First-principles data

crystal	space group	functional	remark	bulk modulus [GPa]
CdHg3Te4	P-43m	PET-MAD-S 1.6 (machine-learned potential)	-	38
monoclinic SnGe<sub>4</sub>Se<sub>2</sub>Te<sub>3</sub>	Cm, #8	PET-MAD-S 1.6 (machine-learned potential)	-	28
CdHgS2	P-4m2	GGA-PBEsol	-	61
monoclinic V<sub>3</sub>IrO<sub>8</sub>	P2/m, #10	PET-OMat-S (machine-learned potential)	doubtful: it relaxed to a cell whose proportions differ from the given one's by over 8%	222
rhombohedral Al<sub>4</sub>As<sub>3</sub>Sb	R3m, #160	GGA-PBE	-	61
In2B2As3P	Fmm2	MACE-MPA-0 (machine-learned potential)	doubtful: it relaxed to a cell whose proportions differ from the given one's by over 8%	67
orthorhombic HfZrAl<sub>6</sub>	Cmcm, #63	SevenNet-0 (machine-learned potential)	-	102
monoclinic Al<sub>4</sub>GeO<sub>8</sub>	C2/m, #12	MACE-MPA-0 (machine-learned potential)	-	169
ScTaMo4	F-43m	SevenNet-l3i5 (machine-learned potential)	-	235
AuAgIn	R3m	MACE-MPA-0 (machine-learned potential)	-	63
monoclinic Sc<sub>3</sub>InGaN<sub>5</sub>	Cm, #8	SevenNet-0 (machine-learned potential)	-	196
rhombohedral Li<sub>2</sub>HCl	R-3m, #166	r²SCAN	-	32
orthorhombic WMoSO<sub>3</sub>	Amm2, #38	PET-MAD-S 1.6 (machine-learned potential)	-	193
cubic CsRbPtI<sub>6</sub>	F-43m, #216	PET-MAD-S 1.6 (machine-learned potential)	-	10
ScInGeSiO7	P1	MACE-MPA-0 (machine-learned potential)	-	139
orthorhombic Cs<sub>4</sub>Ba<sub>5</sub>Na<sub>3</sub>	Amm2, #38	MACE-MPA-0 (machine-learned potential)	-	5